| compound | space group | system | method | remark | result | measured |
|---|---|---|---|---|---|---|
| NiPt | Pmma | double counting: fixed, bands: r2scan, kelvin: 600 | r2SCAN+DMFT at 600 K with a fixed double counting, paramagnetic | - | DMFT gap in the paramagnetic phase 0.0 eV; max. long-lived local moment m_z (DMFT, PM phase) 0.32 μB; largest instantaneous local magnetic moment along one axis from DMFT 1.05 μB | Pt0.5Ni0.5 (alloy, disordered fcc, Fm-3m): band gap = 0 eV (a metal, no gap) |
| SrAuInO4 | Pnna | - | DFT (r2SCAN) | - | volume 15 Å³/atom | - |
| GeTe | R3m | (10-17) surface | r2SCAN+rVV10 | may be polar | surface energy σ 0.3 J m⁻² | - |
| RuIr₂O₇ | C222₁ | - | r2SCAN+rVV10 | - | formation energy from the elements -0.9 eV/atom | - |
| LaBiOSeS | P4/nmm | - | vdW-DF3-opt2 | - | magnetic moment 0.0 μB/atom | - |
| CaCo₂AlSi₂ | Cmmm | - | DFT (r2SCAN) | - | maximum local moment m_max 0.84 μB; saturation magnetisation μ_0M_s 0.00 T; Fermi-level spin polarization magnitude 0.00 %; energy of the lowest non-ferromagnetic order relative to the ferromagnetic state -15 meV per magnetic atom | - |
| SbO₂F(100) | C2/c | - | DFT (r2SCAN) | may be polar | surface energy σ 1.2 J m⁻² | - |
| Au₂HfO₅ | P1̄ | - | DFT (r2SCAN) | - | volume 13 Å³/atom | - |
| WNiCu₂ | P3̄ | - | DFT (r2SCAN) | - | energy relative to competing phases 68 meV/atom; cohesive energy 5.06 eV/atom; DOS at E_F 0.48 per eV per atom | - |
| Mn₆GeO₈ | I4̄ | - | r2SCAN+U | - | magnetic moment 0.0 μB/atom | - |
| Cu₅FeSc₄Al₂O₁₃ | P6̄m2 | - | r2SCAN+U | - | formation energy from the elements -2.5 eV/atom | - |
| Sc2WCoOs4B2 | P4/mmm | - | DFT (r2SCAN) | - | B_0 231 GPa | - |
| Cu₃GeSi₂O₉ | P2₁/m | - | r2SCAN+U | - | magnetic moment 0.0 μB/atom | - |
| Mg₂NiP₂ | Immm | - | r2SCAN+rVV10 | - | volume 16 Å³/atom | - |
| CdSnAs | P3̄m1 | - | r2SCAN+rVV10 | - | density 5.85 g/cc; energy relative to competing phases 56 meV/atom; cohesive energy 2.69 eV/atom; DOS at E_F 0.09 per eV per atom | - |
| Co3Pd4Be5 | P4/mmm | - | DFT (r2SCAN) | - | modulus of elasticity in shear 92 GPa; elastic modulus (E) 236 GPa | - |